Simulation summary

Formula & Symmetry & Case & Functional & Remark & Result \\
\hline
non-crystalline In-Zn oxide of metal composition In:Zn = 1:2 & - & O atom (neighbours Zn at 1.95 Å (which has 5 O), Zn at 1.95 Å (4 O), Zn at 2.01 Å (5 O), In at 2.11 Å (5 O); 3.52 Å from the defect) at an O vacancy holding one H (charge +1; as H on metal; the missing O was bonded to 1 In and 3 Zn; nearest metals Zn at 1.7 Å, Zn at 2.0 Å, Zn at 2.3 Å, In at 2.8 Å and In at 3.1 Å) & LAK ΔSCF on r²SCAN geometries & not checked against measurements; a learned potential made the glass; includes a lasting rearrangement of the glass; without the cell's charged background, about 0.2 eV higher per unit of positive charge & O 1s binding energy relative to the average for oxygen in the defect-free film 0.23 eV \\
a-Al$_2$O$_3$-coated a-In$_3$GaZn$_2$O$_8$ & - & O atom (bonded to 1 H at 0.98 Å, 1 Zn at 1.97 Å, 1 Ga at 1.98 Å and 1 In at 2.45 Å; bonded to the added H; 1.6 Å into the amorphous In3GaZn2O8 from the interface) at an In vacancy with added 2 H (charge +1; 1.5 Å into the amorphous In3GaZn2O8 from the interface) in a stack & r²SCAN ΔSCF on HSE06 geometries & atoms' shifts narrowly missed their lab check; one small model of the interface; includes a wider rearrangement of the stack & O 1s core-level shift relative to the same atom in the defect-free structure 2.33 eV \\
bare Ge(100) in the p(2×2) buckled-dimer reconstruction & - & O atom (bonded to C and Si, and to Ge of the surface) of intact adsorbed Si(OEt)4, adsorption density 0.78 nm⁻² & r²SCAN ΔSCF on r²SCAN+rVV10 geometries & not checked against measurements & O 1s CLS (ref. O bonded to C and Si in Si(OEt)4 gas) 0.37 eV; initial-state part of the O 1s shift (relative to O bonded to C and Si in gaseous Si(OEt)4) 2.59 eV; final-state (screening) part of the O 1s shift (relative to O bonded to C and Si in gaseous Si(OEt)4) -2.22 eV \\
hydroxyl-terminated α-Al$_2$O$_3$(0001) at a bridging OH coverage of 15.3 nm⁻² & - & O atom (in a molecule with no bond to the surface; bonded to C and Hf; one of 4 alike) of intact adsorbed Hf(OtBu)4, adsorption density 0.73 nm⁻² & HSE06 ΔSCF on r²SCAN+rVV10 geometries & not checked against measurements & core-level O 1s binding-energy shift (relative to O bonded to C and Hf in gaseous Hf(OtBu)4) -0.58 eV \\
a-Al$_2$O$_3$-coated a-InGa$_3$Zn$_2$O$_8$ & - & O atom (bonded to 3 Al at 1.76 to 2.09 Å; 2.2 Å from the defect's centre; 3.4 Å into the amorphous Al2O3 from the interface) at an O vacancy (charge 0; 1.2 Å into the amorphous Al2O3 from the interface) in a stack & r²SCAN ΔSCF on HSE06 geometries & atoms' shifts narrowly missed their lab check; one small model of the interface; includes a wider rearrangement of the stack; atoms move off their sites & O 1s core-level shift relative to the same atom in the defect-free structure 0.49 eV \\
non-crystalline In-Ga oxide of metal composition In:Ga = 1:2 & - & O atom (of those within 4 Å) whose 1s level changes most at an O vacancy (charge 0) & r²SCAN ΔSCF & not checked against measurements; a learned potential made the glass; some sites may ionize in a larger cell; some sites include a lasting rearrangement of the glass & ΔE$_B$(O 1s) relative to the O average in the defect-free film (mean of 33 sites) -0.13 eV; lowest of 33 site-resolved oxygen 1s binding-energy shifts, with the oxygen mean in the defect-free film taken as zero -1.09 eV; highest of 33 site-resolved oxygen 1s binding-energy shifts, with the oxygen mean in the defect-free film taken as zero 0.84 eV; 1σ spread of the O 1s core-level binding-energy shift over 33 sites 0.48 eV; average O 1s binding energy shift of the 4 O atoms coordinated by 3 Ga, with respect to the O average in the defect-free film 0.36 eV; O 1s core-level shift (CLS) from the mean O 1s binding energy of the defect-free film, averaged over the 9 sites with 2 In and 1 Ga nearest neighbours -0.54 eV \\
non-crystalline In-Zn oxide of metal composition In:Zn = 2:1 & - & O atom (neighbours Zn at 1.99 Å (which has 4 O), In at 2.09 Å (5 O), In at 2.14 Å (5 O), In at 2.21 Å (6 O)), melt-quench model no. 6, without defects & LAK ΔSCF on r²SCAN geometries & not checked against measurements; a learned potential made the glass & O 1s binding energy relative to the average for oxygen in the defect-free film 0.06 eV \\
m-HfO$_2$(001) on a-SiO$_2$ & - & O atom (bonded to 2 Si at 1.62 to 1.65 Å with an angle of 119°; 5.2 Å from the defect's centre; 1.2 Å into the amorphous SiO2 from the interface) at an O vacancy (charge -2; 2.5 Å into the monoclinic HfO2 from the interface) in a stack & PBEsol ΔSCF on HSE06 geometries & atoms' shifts narrowly missed their lab check; one small model of the interface; includes this model's interface dipole & shift in the oxygen 1s binding energy from its average in the interior of the monoclinic HfO$_2$ in the structure without the defect 0.82 eV; frozen-orbital (initial-state) contribution to the O 1s BE shift relative to the mean line of the defect-free monoclinic HfO$_2$ interior -0.40 eV; O 1s core-level shift due to final-state effects, taking as reference the mean line inside the defect-free monoclinic HfO$_2$ layer 1.22 eV \\
monoclinic HfO2 & P21/c & In on Hf's site next to Ta on Hf's site, charge 0, atom: O with 1 Ta at 1.93 Å, 1 Hf at 2.08 Å and 1 In at 2.29 Å, 1.9 Å from the defect & r²SCAN ΔSCF & such values missed their lab check & O 1s core-level shift relative to the same site in the perfect crystal 0.05 eV; ΔE$_B$(O 1s) relative to the perfect-crystal O site average -0.20 eV; initial-state O 1s binding-energy shift with respect to the corresponding site in the pristine crystal 0.25 eV; screening contribution to the O 1s binding-energy shift with respect to the corresponding site in the pristine crystal -0.20 eV \\
rutile GeO2 & P42/mnm & Ga on Ge's site next to Sb on Ge's site, charge 0, atom: O with 1 Ge at 1.87 Å, 1 Sb at 1.93 Å and 1 Ga at 1.96 Å, 1.9 Å from the defect & PBEsol ΔSCF on r²SCAN geometries & such values missed their lab check & change in oxygen 1s binding energy from its perfect-crystal value -0.04 eV \\
a-Al$_2$O$_3$-coated a-SiO$_2$ & - & O atom (bonded to 1 H at 0.96 Å and 2 Al at 1.80 to 1.88 Å; bonded to the added H; 3.0 Å into the amorphous Al2O3 from the interface) at an O vacancy with added 2 H (charge +4; 2.4 Å into the amorphous Al2O3 from the interface) in a stack & r²SCAN ΔSCF on HSE06 geometries & atoms' shifts narrowly missed their lab check; one small model of the interface; includes a wider rearrangement of the stack; an unsure alignment; atoms move off their sites; the passivant doesn't stay bonded at the defect & O 1s core-level shift relative to the same atom in the defect-free structure 3.79 eV \\
amorphous Al2O3 on amorphous InGaZnO4 & - & O atom (bonded to 3 Al at 1.75 to 1.84 Å; 3.0 Å from the defect's centre; 2.8 Å into the amorphous Al2O3 from the interface) at an O vacancy with 2 N in place of 2 O beside it (charge +6; 0.1 Å into the amorphous Al2O3 from the interface) in a stack & HSE06 ΔSCF & atoms' shifts narrowly missed their lab check; one small model of the interface; includes a wider rearrangement of the stack; an unsure alignment; atoms move off their sites & O 1s core-level shift relative to the same atom in the defect-free structure 2.36 eV \\